Simulation summary

compound  symmetry  case  functional  remark  result  experimental value
delafossite YCuO2  R-3m, no. 166  As_O, 1 in 14  DD-RSH-CAM  doubtful: the run may have ended in a false, metastable or unconverged electronic or spin state  calculated widest gap near the Fermi level 2.392 eV; calculated gap between filled and empty levels 0.000 eV  undoped YCuO2 (phase not stated): optical gap = 3.5 eV
Lu4Hf3O12(110) slab  P-1, no. 2  7.8 Å film  HSE12s  -  calculated band gap 5.41 eV  -
Sr2SbBr(101) slab  I41/amd, no. 141  17.5 Å film  HSE06  -  ionization potential 3.29 eV  -
Zr3IrGa5(10-10) slab  P-62m, no. 189  11.5 Å film  PBEsol  -  work function 3.66 eV  -
IrPt3  Pm-3m, no. 221  neutral Ir_Pt, 32-atom cell, Ir-rich  PBEsol  -  formation energy 0.17 eV  -
Mn3Al9Si  P63/mmc  -  SOGGA11  doubtful: the moment doesn't fit the electron count, so bands are partly filled on this k-mesh  largest spin moment on one atom 0.921 μB  -
Ti2CO  -  (110)-oriented film, about 8 Å thick, with Ni for the outermost Ti  PBEsol+DMFT  -  largest lasting moment of a d shell in the paramagnet 0.123 μB; largest instantaneous moment of a d shell 1.450 μB; mass enhancement of the quasiparticles 1.249  -
Ta2TiO6(001) slab  P42/mnm, no. 136  17.8 Å film  r2SCAN+rVV10  -  magnetic moment 0.11 μB/atom  -
SrZnSi  P63/mmc, no. 194  -  r2SCAN  -  volume 23.8 Å³/atom  -
Cs5AuP2  R-3m, no. 166  -  r2SCAN  -  bulk modulus 19 GPa  -
Sc3BiSe4S2  P21/m, no. 11  -  r2SCAN  -  volume 23.1 Å³/atom  -
Mg3In  P63/mmc, no. 194  neutral V_Mg, 24-atom cell, In-rich  LDA  doubtful: it includes the strain energy of another functional's geometry  formation energy 0.44 eV  -
HfTaNiSi2  C2/m, no. 12  -  r2SCAN  -  calculated band gap 0.00 eV  -
Ba2ZnNAs  P21/m, no. 11  -  PET-OMAD-S (machine-learned potential)  -  bulk modulus 45 GPa  -
La9Al3O2  P-3m1  F substituting for O, 1 in 4  SevenNet-0 (machine-learned potential)  -  substitution energy 0.92 eV  -
Ag3BiTe4  Pmn21  (010) surface, 15.5 Å film  MS-B86bl  -  density of states within about 0.2 eV of the Fermi level 0.521 states/eV per atom  -
Bi2O2Se  C2/c  (100) surface, 16.5 Å film  r2SCAN+D4  -  ionization potential 4.56 eV  Bi2O2Se (I4/mmm): ionisation energy = 5.1 eV (n-type, valence band level)
VRh6Ga  P4/mmm, no. 123  -  LDA  -  density of states within about 0.4 eV of the Fermi level 0.925 states/eV per atom  -
SrPtCuAs2  P4/nmm  (100) surface, 8.7 Å film  HSE06  -  calculated band gap 0.00 eV  -
ZrPt7Si2  I4/mmm, no. 139  -  optPBE-vdW  doubtful: it includes the strain energy of another functional's geometry  formation energy -0.82 eV/atom  -
Ti4N5(100) slab  I4/m, no. 87  6.6 Å film  r2SCAN  -  mean distance to the nearest neighbour 1.912 Å; distance between the film's outermost nuclei 5.989 Å; shortest distance between two atoms 1.842 Å  -
Mg3Zn2  C2/m, no. 12  -  r2SCAN  -  lattice constant a 8.949 Å; lattice constant b 5.518 Å; lattice constant c 4.444 Å  -
Zn3Se2Te  I-4m2, no. 119  -  HSE06  -  volume 25.0 Å³/atom  -
CrNi2Rh  P4/mmm, no. 123  -  r2SCAN+rVV10  doubtful  magnetic moment 0.34 μB/atom  -
In3SbS6  P21/m  (010) surface, 7.7 Å film  HSE06  -  electron affinity 3.98 eV  -
W3Mo2  Fmmm  -  r2SCAN  -  formation energy 0.00 eV/atom  -
Ga5PAs2Sb2  I-4m2, no. 119  -  PBEsol  -  formation energy -0.21 eV/atom  -
YAgAl  P-62m  -  PBEsol  -  density of states within about 0.4 eV of the Fermi level 0.596 states/eV per atom  -
Al2V2O7  C2/c, no. 15  -  MACE-MPA-0 (machine-learned potential)  without LO-TO splitting  highest zone-center phonon 869 cm-1  -
RbHg2F5  Immm, no. 71  neutral V_Rb, 32-atom cell  r2SCAN  -  mean outward shift of the defect site's first shell of neighbours 0.133 Å; largest shift of a host atom 0.152 Å  -
Zr4Pt8S12AsSe11  P3m1, no. 156  -  rVV10  -  density of states within about 0.4 eV of the Fermi level 0.184 states/eV per atom  -
BaAgHgGa3  P63/mmc, no. 194  -  HSE06  -  calculated band gap 0.00 eV  -